compound; space group; theory; result
Sr₂BiSbO₆; No. 14; DFT (r2SCAN); "hole mass along the b-axis 0.80 m0; hole effective mass along [100] 1.1 m0; effective hole mass along the ab-plane normal 3.5 m0"
Sr₃Rh₈B₆; No. 69; DFT (r2SCAN); "R at λ = 450 nm 43 %; R at λ = 550 nm 46 %; R at λ = 633 nm 47 %; R at λ = 650 nm 48 %"
LiAg2PS4; I-4; r2SCAN shifted to the HSE06 gap; "n(0) 2.34; electronic contribution to the dielectric constant 5.46; real part of the complex refractive index at 589 nm 2.46; long-wavelength Δn 0.059; birefringence at 589 nm 0.073; Abbe number 14"
Ti₃Ta₂NbC₆; No. 12; DFT (r2SCAN); bulk modulus B 294 GPa
RbNpPo₂; No. 166; r2SCAN+rVV10; average volume per atom 41.4 Å^3/atom
Ce₂H₂IBr₃; No. 156; r2SCAN+rVV10 shifted to the HSE06 gap; "refractive index for 589 nm light polarised normal to the c axis 1.96; real part of the refractive index for E ∥ c at 589 nm 1.91"
YIr2Ga2; I4/mmm; DFT (r2SCAN); "σ_abs/V for a small spherical nanoparticle in water at λ = 400–700 nm 18 μm²/μm³; σ_abs/V for a small spherical nanoparticle in water at λ = 700–1350 nm 6.8 μm²/μm³"
BaLaAuTe₃; No. 62; r2SCAN+rVV10 shifted to the HSE06 gap; "index of refraction for a-polarized light (589 nm) 3.53; RI at 589 nm (along b) 3.60; real part of the refractive index for E ∥ c at 589 nm 3.53"